Calculated properties

At the transition-state theory on r²SCAN+rVV10 level, the reaction AlH3(NMe3) → AlH3* + NMe3 (AlH3(NMe3) = trihydrido(trimethylamine)aluminium) on methylated amorphous SiO$_2$ with 2.8 Si-CH$_3$/nm² and 1.4 OH/nm² (model of SiOCH) (1.45 nm² periodic slab, gas held at 10 Pa) (remark: this method missed its lab check on sticking probabilities; one patch of a glass that a learned potential made; the saddle may be that of another motion; the slab may have a lower form; with estimated vibrations) shows a log₁₀ of the net reaction rate per surface site (s⁻¹) at 150 °C, side reactions ignored of -2.7, a log₁₀ of the net reaction rate per surface site (s⁻¹) at 250 °C, side reactions ignored of -2.1, a log₁₀ of the net reaction rate per surface site (s⁻¹) at 350 °C, side reactions ignored of -1.8 and a log₁₀ of the net reaction rate per surface site (s⁻¹) at 450 °C, side reactions ignored of -1.6.
According to detailed balance with unit sticking on r²SCAN+rVV10//rev-vdW-DF2, MoO$_2$Cl$_2$ adsorbed on the Si-terminated (10-11) surface of hexagonal MoSi$_2$ (remark: the same calculation in rev-vdW-DF2 missed its lab check on binding energies) has a log10 of the rate constant for desorption in s⁻¹ at 200 °C of -21.4, a log10 of the rate constant for desorption in s⁻¹ at 300 °C of -14.5 and a log10 of the rate constant for desorption in s⁻¹ at 400 °C of -9.7.
According to RPBE//rev-vdW-DF2, the reaction AlCpCl2* → AlCl2* + (Cp)* on Al/Co-terminated CoAl(110) (remark: may include the slab's own magnetism) has an activation energy from the adsorbed reactant of 0.42 eV and an apparent activation barrier, referenced to the gas-phase reactant of -0.88 eV.
At the optB88-vdW//rev-vdW-DF2 level, BH$_2$F_ads on rhodium (211) (remark: the same calculation in rev-vdW-DF2 missed its lab check; some starts fell apart, so it may be short-lived) shows a binding energy to the surface (negative if bound) of -1.93 eV and a formation energy w.r.t. BH$_3$(g) + HF(g) + H$_2$(g) of -3.38 eV.
According to r²SCAN, a Ga atom (bonded to 5 O; to 4 O without the defect; 3.91 Å from the defect) at an O vacancy (charge 0; the missing O was bonded to 3 Ga; nearest metals Ga at 1.7 Å, Ga at 1.9 Å, Ga at 3.1 Å, Ga at 3.2 Å and Ga at 3.7 Å) in am-Ga$_2$O$_3$ (remark: such values missed their lab check; a learned potential made the glass; includes a lasting rearrangement of the glass) has a gallium-71 quadrupolar coupling C_Q of 13.1 MHz and an electric field gradient asymmetry parameter of 0.25.
At the CCSD(T)//ωB97X-D3(BJ) level, the RuI(CO)$_2$ + I⁺ + 2e⁻ channel in the electron ionization of gas-phase RuI$_2$(CO)$_2$ (remark: not checked against measurements; includes a large, rough spin-orbit shift) shows a thermochemical threshold at 0 K of 12.35 eV.
According to r²SCAN, V_O–Cl complex near the a-Al$_2$O$_3$/a-InGaZnO$_4$ interface (within non-crystalline Al$_2$O$_3$, 5.1 Å from interface no. 1) (remark: one site in one model; a nearby site is lower; a lower state of another sort isn't counted; a lower structure may be missing; not checked against measurements) has a binding energy E$_b$ referenced to an isolated Cl atom, positive for a bound state, for the Fermi level at the valence band maximum of amorphous InGaZnO$_4$ of 1.44 eV, a binding energy with respect to atomic Cl (positive = exothermic binding) at E$_F$ = E$_V$ + E$_g$/2 of amorphous InGaZnO$_4$ of 2.20 eV and an E$_b$(Cl) at E$_F$ = E$_C$ of a-InGaZnO$_4$ (vs. free Cl atom, E$_b$ > 0 means bound) of 2.95 eV.
At the r²SCAN+rVV10 level, a trivalent silicon center bonded to one Si and two O atoms near the interface in SiO$_2$-covered Si$_{0.75}$Ge$_{0.25}$(110) strained to match Si (1.4 Å into the amorphous SiO2 from interface 1, total charge 0, reaction: Si-H + H2O → Si-OH + H2) (remark: one path at one site in one model; the products have a lower arrangement; not checked against measurements) shows an E$_{final}$ − [E(isolated neutral passivated site) + E(H$_2$O, gas)] of -0.69 eV.
At the r²SCAN level, an In atom (neighbours O at 2.05, 2.13, 2.14, 2.18 and 2.19 Å; nearest metal Ga at 3.05 Å; 3.72 Å from the defect) at interstitial H (charge +1; as a hydroxyl; nearest metals Zn at 2.4 Å, Zn at 2.4 Å, In at 2.5 Å, Zn at 2.8 Å and In at 2.9 Å) in amorphous 5:1:6 indium-gallium-zinc oxide (remark: such values missed their lab check, which had only other elements; a learned potential made the glass) shows a C_Q(¹¹⁵In) of -125 MHz and an electric field gradient asymmetry parameter of 0.44.
According to r²SCAN, F migration by the interstitial mechanism in RuSi [Pm-3m] (at the highest saddle for diffusion in three dimensions, F next to 1 Si and 2 Ru) (remark: rough, from a coarse k-mesh) has a relaxation volume of 16.4 Å^3.
According to HSE, B on Al's site in GaAl7N8 [Cm] (an ordered alloy, on the 4b site with 4 N neighbours at a mean 1.89 Å) (remark: a charge may not be stable) has an upper limit of the stable charge-state range of 2 e and a minimum stable charge state of 0.00 e.
According to r²SCAN, a vacancy of Al next to interstitial H in wurtzite AlN [P63mc] (charge -2, Cs symmetry, atom: the defect's H, with 1 N as neighbours) has a highest single-atom vibrational wavenumber with all other atoms frozen of 3122 cm⁻¹, a middle principal Einstein frequency of the atom with the rest of the lattice held fixed of 969 cm⁻¹ and an Einstein wavenumber along the softest principal axis (all other atoms fixed) of 938 cm⁻¹.
At the B2GP-PLYP-D3(BJ)//ωB97X-D3(BJ) level, the gas-phase dissociative electron attachment e⁻ + Ru(allyl)2(CO)2 → Ru(allyl)(CO)2 + allyl⁻ (remark: not checked against measurements) shows a thermochemical threshold at 0 K of 2.23 eV.
At the GGA-PBEsol level, magnesium-doped wurtzite ZnO (25% of cation sites) with dopants only in alternate basal planes (variable-cell relaxation to zero stress, Zn$_{36}$Mg$_{12}$O$_{48}$ supercell) (remark: not checked against measurements) shows a v$_L$ along c at constant D of 6.60 km s⁻¹.
According to RPBE + defect scattering theory, the Al vacancy (V$_\text{Al}$) in Al$_5$W [P6$_3$22] (6g Wyckoff site of Al) (remark: not checked against measurements; only the initial slope, as a whole at.% may add far less; may not be converged with the cell's size) has a Δρ$_0$,avg/c in the dilute limit of 11.5 μΩ cm per at.%.
According to rev-vdW-DF2, the bond scission of adsorbed CH$_3$C(CH$_2$)CH$_3$ that gives CH$_3$C(CH$_2$)CH$_2$* and H* on ruthenium (0001) (remark: not checked against measurements) has a surface reaction energy ΔE, each adsorbate in its own cell of -0.48 eV.
At the r²SCAN+rVV10 level, a vacuum-separated HfO$_2$ (010) slab containing 6 cation layers and constructed from the monoclinic structure (space group P21/c) (F substituted for O at 2 F per O, 1 O replaced per 26 Å² on each face) (remark: not checked against measurements) shows a cation layer 1–2 spacing (surface layer = 1, avg. of both sides) of 2.589 Å, a cation layer 2–3 spacing (surface layer = 1, avg. of both sides) of 2.599 Å and a cation layer 3–4 spacing (surface layer = 1, avg. of both sides) of 2.586 Å.
According to rev-vdW-DF2//r²SCAN+rVV10, the reaction In(OCH3)3* → In vacancy + In(OCH3)3(g) at a top In atom (originally bonded to 3 O and 3 F) on fluorinated bixbyite In2O3(111), with 3.4 F per nm² (1.78 nm² cell) (remark: not checked against measurements) has a desorption energy (E$_{des}$) of the etch product of 6.28 eV.
According to harmonic transition-state theory on optB88-vdW//rev-vdW-DF2, the reaction IrO(chd)* → Ir(chd)* + O* on Ir(111) (chd: 1,3-cyclohexadiene) (remark: the same calculation in rev-vdW-DF2 missed its lab check on barriers) has a log10 of the forward rate constant in s⁻¹ at 200 °C of 10.1, a log10 of the forward rate constant in s⁻¹ at 300 °C of 10.7, a log10 of the forward rate constant in s⁻¹ at 400 °C of 11.2 and a log10 of the reverse rate coefficient in s⁻¹ per surface site at 300 °C, for unit coverages of the reacting species of 7.9.
According to CCSD(T)//PBE0-D3(BJ), the gas-phase reaction BaI2 → BaI + I (remark: not checked against measurements) has a bond dissociation energy at 298 K (as an enthalpy) of 354.8 kJ/mol.
According to HSE06 on r²SCAN geometries, a Zn atom (neighbours O at 1.95, 1.99 and 2.00 Å; H at 1.64 and 1.85 Å; nearest metal Zn at 2.80 Å; 1.64 Å from the defect) at an O vacancy holding two H (charge +1; as two H on metals; the missing O was bonded to 1 In and 3 Zn; nearest metals Zn at 1.7 Å, In at 1.9 Å, Zn at 2.2 Å, Zn at 2.7 Å and In at 3.2 Å) in amorphous In-Zn-O with In:Zn = 1:2 (remark: a learned potential made the glass; the isotropic part lacks core polarization; this form is never the stable one in HSE06) has a ⁶⁷Zn isotropic hyperfine parameter A$_{iso}$ of -55.5 MHz, a ⁶⁷Zn hyperfine coupling A$_{xx}$ (smallest-magnitude principal value) of -36.6 MHz, a principal ⁶⁷Zn hyperfine coupling constant of intermediate magnitude of -55.2 MHz and a ⁶⁷Zn HFC tensor principal value of greatest magnitude of -74.8 MHz.
At the PBE0-D3(BJ)/SMD//B3LYP-D4 with no outer waters level, the aqueous conversion of [Zn(OH)2(H2O)3] (distorted trigonal bipyramidal, singlet) to [Zn(OH)2(H2O)] (T-shaped, singlet) (balanced with H2O(l)) (remark: not checked against measurements) shows a standard Gibbs free energy change at 25 °C of 0.3 kJ/mol.
At the RPBE//rev-vdW-DF2 level, the reaction Al(C2H5)3* → Al(C2H5)2* + C2H5* on Al/Ni-terminated NiAl(110) precovered with 6.4 CO per nm² (lateral cell area: 0.94 nm²) (remark: the saddle has no imaginary mode on a rigid slab) shows an apparent activation barrier, referenced to the gas-phase reactant of 1.89 eV.
According to harmonic transition-state theory on r²SCAN+rVV10//rev-vdW-DF2, *CH$_2$CH → *CH$_2$C + *H on t-WSi$_2$(112) (tetragonal phase, Si-terminated) (remark: the same calculation in rev-vdW-DF2 missed its lab check on barriers; the surface itself rearranges; the barrier may be too low, as DFT didn't follow the whole path) has a log10 of the reverse rate coefficient in s⁻¹ per surface site at 300 °C, for unit coverages of the reacting species of 2.2.
According to binary-encounter-Bethe (BEB) theory on Hartree-Fock orbitals with an ωB97M-V threshold, gaseous C2F3I (name: trifluoroiodoethylene) (remark: not checked against measurements) has a total electron impact ionisation cross-section at 10 eV of 0.0798 Å², a total electron impact ionisation cross-section at 12 eV of 0.552 Å², a total electron impact ionisation cross-section at 15 eV of 1.63 Å², a total electron impact ionisation cross-section at 20 eV of 3.31 Å², a total electron impact ionisation cross-section at 30 eV of 6.23 Å² and a total electron impact ionisation cross-section at 50 eV of 9.07 Å².
According to r²SCAN, the substitutional-interstitial Si-N pair (Si on the Cu site) in copper [Fm-3m] (108-site cell, d$_{pair}$ = 4.04 Å, 1 host neighbor in common, CN(N–Cu) = 6) has a shortest N-Cu interatomic distance of 1.91 Å.
At the ωB97M-V//ωB97X-D3(BJ) level, gas-phase bond cleavage in ZnCl(OCH$_2$CF$_3$)⁻ yielding Zn(OCH$_2$CF$_3$) + Cl⁻ (remark: not checked against measurements) shows a reaction energy for dissociation at 0 K of 1.99 eV.
According to r²SCAN, a Zn atom (bonded to 4 O; 3.75 Å from the defect) at interstitial H (charge -1; as H on metal; nearest metals Ga at 1.5 Å, Ga at 2.3 Å, Zn at 2.5 Å, Zn at 3.0 Å and Ga at 3.1 Å) in amorphous 1:1:4 indium-gallium-zinc oxide (remark: not checked against measurements; a learned potential made the glass; usually not the lowest form at this charge; without the cell's charged background, about 0.2 eV higher per unit of positive charge; with the core hole its sign may differ) has an initial-state Zn 1s core-level binding energy shift relative to the Zn average in the defect-free film of -0.13 eV and a Zn 1s binding energy shift without final-state effects, relative to the same atom in the absence of the defect of 0.08 eV.
At the GGA-PBEsol level, anatase TiO2 with 1 Pb for Ti and 1 O vacancy in 12 formula units (lowest arrangement found, stress-free, space group P1, the ideal anatase cell's axes a ≤ b) (remark: not checked against measurements; the anatase cell is partly reconstructed; includes local shifts around the defects) shows an average Ti polar off-centering along a of 0.049 Å, a mean polar off-centring of titanium along the b axis of 0.001 Å, an average polar displacement of Ti along c of 0.045 Å and an ionic polarisation (point-charge model, formal valences) of 11.8 μC cm⁻².
According to scalar-relativistic Hartree-Fock, the Co–Pb pair (neutral atoms, isolated) (lowest potential curve found, separated-atom asymptote set to zero) (remark: not checked against measurements; lacks spin-orbit coupling, which matters here) has an interaction energy ΔE$_{int}$ at 1 Å of 196.7 eV, an interaction energy ΔE$_{int}$ at 1.1 Å of 129.0 eV, an interaction energy ΔE$_{int}$ at 1.2 Å of 85.43 eV, an interaction energy ΔE$_{int}$ at 1.3 Å of 56.93 eV, an interaction energy ΔE$_{int}$ at 1.4 Å of 37.63 eV and an interaction energy ΔE$_{int}$ at 1.5 Å of 25.16 eV.
According to HSE06-D3//r²SCAN+rVV10, HCl on the clean TiO$_2$-terminated tetragonal SrTiO$_3$(001) surface (molecular adsorption, coverage 0.83 nm⁻²) (remark: not checked against measurements; the real surface's reconstruction is left out; at best metastable, as a reacted form is lower in r2SCAN+rVV10) has a ΔE$_{ads}$ (negative means binding) of -0.24 eV.
At the r²SCAN+rVV10 level, a shorted capacitor of tetragonal (P4mm) BaTiO3 (001) between SrO-ended SrRuO3(001) electrodes (21 cation planes thick, ending in TiO2, cubic perovskite SrRuO3 strained to fit the film, abrupt single-domain model, at the interface that the polarization points toward) (remark: not checked against measurements) shows a 2D density of Ti(film)···Sr(electrode) close contacts of 25.4 per nm², a shortest Ti(film)–Sr(electrode) distance of 3.40 Å, an average Ti(film)–Sr(electrode) contact distance of 3.40 Å, a 2D density of Ba(film)···Sr(electrode) close contacts of 6.4 per nm², a shortest Ba(film)–Sr(electrode) distance of 3.97 Å and an average Ba(film)–Sr(electrode) contact distance of 3.97 Å.